Compound & Space group & Theory & Effective mass of holes in the a–b plane [m_e] \\
\hline
K2Eu(CO3)2 & #166 & DFT-r2SCAN & 34 \\